DFT results

With harmonic transition-state theory on r2SCAN+rVV10//rev-vdW-DF2, we obtain for the SiH₃I(a) → SiH₃(a) + I(a) step on the C49-TiSi₂(021) slab terminated by Si (bulk cell with a < c < b) (remark: the same calculation in rev-vdW-DF2 missed its lab check on barriers; it probably has a faster way to split; the saddle is mainly another motion than the bond's breaking; further bonds break past the saddle) a log10 of the forward rate constant in s⁻¹ (200 °C) of 12.4, a log10 of the forward rate constant in s⁻¹ (300 °C) of 12.3, a log10 of the forward rate constant in s⁻¹ (400 °C) of 12.3, a log10 of the backward rate constant in s⁻¹ (300 °C, per site at unit coverages) of -2.8 and a log10 of the reaction probability per collision from the gas (300 °C) of -1.1.
Calculations on a pair of neutral Br atoms in vacuum (pair potential normalized to the Coulomb repulsion of the bare nuclei, lowest electronic state obtained) with scalar-relativistic r2SCAN (remark: not checked against measurements) yield a screening function (0.7 Å apart) of 0.0244, a screening function (0.8 Å apart) of 0.0167, a screening function (0.9 Å apart) of 0.0120, a screening function (1 Å apart) of 0.00872, a screening function (1.1 Å apart) of 0.00635 and a screening function (1.2 Å apart) of 0.00456.
Calculations on a C atom (in C2H5; bonded to 2 H and C, and to 3 W of the surface) of reacted ZnEt2 (split into C2H5Zn (on W) and C2H5 (on W)) on clean W(110) surface (areal coverage of 0.88 per square nanometer) with RPBE ΔSCF on r2SCAN+rVV10 geometries (remark: its lab check passed, but had no case like this; other products may be lower) yield a core-level C 1s binding energy (from the Fermi level, calibrated to one measured line) of 284.86 eV.
With r2SCAN+rVV10//rev-vdW-DF2, we obtain for the reaction CH3C(O)2CHC(CH3)O* → CH3C(O)2CHC(CH2)O* + H* on Rh(211) (remark: the same calculation in rev-vdW-DF2 missed its lab check; the slab's lower magnetic state isn't used) an activation barrier from the adsorbed reactant of 0.28 eV.